Simulation summary

| Compound | Symmetry | System | Theory | Result |
|---|---|---|---|---|
| PbCdSnTe3 | P1 | - | HSE06 | calculated E_LUMO − E_HOMO 0.082 eV |
| AgSnSb | F-43m | neutral V_{Sb} center, cell size N_atoms = 24 | r2SCAN | calculated E_LUMO − E_HOMO 0.000 eV |
| Mn2CoAl | F-43m | In_{Al} center, 1 out of 8 | r2SCAN | calculated E_LUMO − E_HOMO 0.000 eV |
| Li2VF6 | P4_2/mnm | - | N12-SX | calculated E_LUMO − E_HOMO 3.445 eV; maximum spin magnetic moment on a single atom 0.929 μB |